Calculated properties

Q: What does HSE06-D3(BJ)//r2SCAN+rVV10 give for the reaction GeH3CH3(g) → GeH2CH3* + H* (dissociative adsorption) at neighbouring atoms of two dimers in one row (bare Si and bare Si) on clean Si(001) 2×1 (lateral cell area of 2.36 nm²) (remark: r2SCAN+rVV10 missed its lab check on barriers; other bonds change too; the product isn't quite the equation's)?
A: The ΔE‡_rev is 1.86 eV.

Task: estimate the HSE06-D3(BJ)//r2SCAN+rVV10 result for the etch step (*O)SiF3 + HF(g) + H2O(g) → *OH + H2O(g) + SiF4(g) (HF breaking the last Si-O back bond, with H2O as the proton's relay; once the site has reacted with 2 HF) on fluorine-covered α-cristobalite SiO2(101) at 4.9 F atoms/nm² (1.63 nm² slab model) (remark: r2SCAN+rVV10 missed its lab check on barriers; a higher saddle may lie on the way; the saddle covers only a later part of the step; the saddle covers only part of the step).
Answer: reverse activation barrier with respect to the adsorbed final state 0.77 eV